Calculated properties

MgAl2GeN4 in I-42m by r2SCAN, without spin-orbit coupling, over all directions => electron effective mass m* 0.34 m_e
wurtzite-derived MgGeN2 by r2SCAN => V/N 11.8 Å³ per atom
Ba-Au compound BaAu5 in P6/mmm, (10-10) face by r2SCAN+rVV10 => surface formation energy 1.00 J/m^2
Na-Sr-Ag compound Na2Sr2Ag15 in R-3m, (01-11) face by PBEsol => surface formation energy 0.81 J/m^2
Mg2ZnTe3 (magnesium zinc telluride) in Cmc21 by r2SCAN => ρ 4.29 g/cc, formation energy ΔEcp relative to the most competing phases 12 meV atom⁻¹, E_coh per atom 2.84 eV per atom
GeSb2Se4 in R3m by r2SCAN+rVV10 => V/N 25.9 Å³ per atom
MgBeSn2P4 (magnesium beryllium tin phosphide) in I-4, (100) face by r2SCAN => surface formation energy 0.94 J/m^2
wurtzite-derived Zn2PN3, temperature: 600, bands: hse06, doping: 19 by Boltzmann transport at a constant relaxation time (r2SCAN's bands fitted to HSE06's, with spin-orbit coupling) => CRTA Seebeck coefficient α at 600 K for 10¹⁹ cm⁻³ electron doping -252 uV/K, electron conductivity effective mass at 600 K and a carrier concentration of 10¹⁹ cm⁻³ 0.36 m_e, n-type complexity factor Nv*K* at 600 K and n = 10¹⁹ cm⁻³ 0.9, power factor S²σ at optimal electron doping at 600 K for a relaxation time of 10 fs 6.6 μW/(cm K²), maximum n-type power factor along the best axis at 600 K (τ = 10 fs) 7.1 μW/(cm K²), ratio of the maximum n-type power factor along the best axis to the worst-axis power factor at the same carrier concentration and 600 K 1.2
La2Bi2Ti3O12 in I4/mmm by HSE06 => computed energy gap 3.71 eV
HgCdTeSe in I212121 by r2SCAN+rVV10 => formation energy per atom -0.40 eV per atom
Sc-Au compound ScAu in Pm-3m, (110) face by r2SCAN => surface formation energy 1.22 J/m^2
half-Heusler TiNiSb, (111) face by r2SCAN => surface formation energy 1.17 J/m^2